Computed values

- O vacancy in the vicinity of the a-SiO2/a-La2O3 interface, a-SiO2 side, 1.6 Å from interface 1, site with 2 Si nearest neighbors: TASK (remark: one site in one model; a metastable level in HSE06; a nearby site is lower; a lower state of another sort isn't counted; the same calculation in HSE06 missed its lab check) +1/0 CTL referenced to the VBM of amorphous La2O3 0.32 eV